crystal & space group & system & theory & remark & result \\
\hline
ZnHg$_2$S$_3$ & P3m1 & - & DFT-r2SCAN & - & shortest Zn–S bond length 2.32 angstrom; shortest Hg–S bond length 2.52 angstrom \\
FeCrP & Pnma & - & DFT-r2SCAN & - & thermal pressure coefficient along the a axis at room temperature 4.6 MPa/K; thermal pressure slope ∂P$_{th}$/∂T along b at room temperature 4.6 MPa/K; c-axis thermal pressure coefficient at room temperature 5.2 MPa/K \\
Fe14O15 & P-1 & at 600 K & r2SCAN+U & - & phonon frequency below which 50% of the heat is carried for a grain size of 100 nm 73 cm⁻¹; phonon frequency below which 90% of the heat is carried for a grain size of 100 nm 200 cm⁻¹ \\
epsilon-silver vanadium oxide & - & electrons as charge carriers & HSE06 + spin-orbit coupling & - & peak relaxation-time-normalized power factor at room temperature 10 ×10¹⁰ W/(m K² s); peak relaxation-time-normalized power factor at 600 K 17 ×10¹⁰ W/(m K² s); peak relaxation-time-normalized power factor at 900 K 21 ×10¹⁰ W/(m K² s) \\
Ca$_2$N$_2$F & C2/c & temperature: 300 K & DFT-r2SCAN & - & median free path ℓ of the phonons that carry heat 25 nm; median heat-carrier speed 3.3 km/s; median τ of heat-carrying phonons 7.0 ps \\
V(PO4)F & C2/c & at 300 K & r2SCAN+U & - & lattice thermal conductivity along the a axis 12 W m⁻¹ K⁻¹; phonon thermal conductivity along b 4.9 W m⁻¹ K⁻¹; κ$_{lat}$ (c axis) 11 W m⁻¹ K⁻¹ \\
V$_3$Mg$_2$O$_8$ & C2/m & temperature: 600 K & r2SCAN+U & - & median free path ℓ of the phonons that carry heat 12 nm; median heat-carrier speed 4.6 km/s; median τ of heat-carrying phonons 2.2 ps \\
Ga$_2$CuAgSe$_4$ & I$\bar{4}$ & mobile holes (h⁺) & r2SCAN + spin-orbit coupling & The undoped crystal's own electrons and holes change the coefficient by 10 μV/K or more up to 10¹⁸ per cm³ at 600 K and up to 10¹⁹ at 900 K, and the second set's often at heavier doping and lower temperature too. Those values, of which some even have their sign reversed, hang on the gap, and on giving electrons and holes the same relaxation time. r2SCAN usually makes a gap too narrow. HSE06 gives these bands a gap of 1.28 eV & S (300 K, doping 1e+18 cm⁻³) 470 μV/K; S (300 K, doping 1e+19 cm⁻³) 284 μV/K; S (300 K, doping 1e+20 cm⁻³) 146 μV/K; S (300 K, doping 1e+21 cm⁻³) 66 μV/K \\